Calculated properties

| compound | space group | case | method | remark | result |
|---|---|---|---|---|---|
| cubic gallium phosphide (GaP) | F-43m, #216 | substitutional Sn on the P sublattice at an anti-phase boundary on (110), after lateral translation from the ideal structure, q = -1, ΔE = E(defect at fault) − E(defect in bulk) | PBEsol on rescaled r²SCAN geometries (VASP) | not checked against measurements; the reference site may not be converged | site energy (1.0 Å from the fault's middle, beside 1 P and 3 Ga) -0.501 eV; site energy (2.9 Å from the fault's middle, beside 4 Ga) 0.132 eV |
| SiC | P63mc | B on C's site at the triple Shockley stacking fault (5,3) on (0001), 4H polytype, Zhdanov numbers counted towards the Si face, charge -1, relative to its cubic site in the bulk on the polar fault's lower-energy side | r²SCAN (VASP) | not checked against measurements; uncertain by about 0.01 eV from the potential step across the fault | site energy (0.9 Å from the fault's middle towards the cation face, in cubic stacking) 0.068 eV; site energy (1.6 Å from the fault's middle towards the anion face, in cubic stacking) 0.165 eV; site energy (3.5 Å from the fault's middle towards the cation face, in hexagonal stacking) 0.139 eV; site energy (4.1 Å from the fault's middle towards the anion face, in cubic stacking) 0.228 eV; site energy (14.2 Å from the fault's middle towards the anion face, in hexagonal stacking) 0.328 eV |
| cubic aluminum (Al) | Fm-3m, #225 | Te_Al at the (111) CTB, relative to the bulk site | PBEsol on rescaled r²SCAN geometries (VASP) | not checked against measurements | site energy (0.0 Å from the fault's middle, in hexagonal stacking) -0.122 eV; site energy (2.3 Å from the fault's middle, in cubic stacking) -0.054 eV |
| cubic germanium (Ge) | Fd-3m, #227 | Bi_Ge at the (111) extrinsic stacking fault, charge state 0, carrier included as in heavily doped material, relative to the bulk site | r²SCAN (VASP) | not checked against measurements | site energy (1.2 Å from the fault's middle, in cubic stacking) -0.022 eV; site energy (2.0 Å from the fault's middle, in hexagonal stacking) -0.065 eV; site energy (4.5 Å from the fault's middle, in hexagonal stacking) -0.075 eV; site energy (5.3 Å from the fault's middle, in cubic stacking) -0.049 eV; site energy (8.6 Å from the fault's middle, in cubic stacking) 0.003 eV |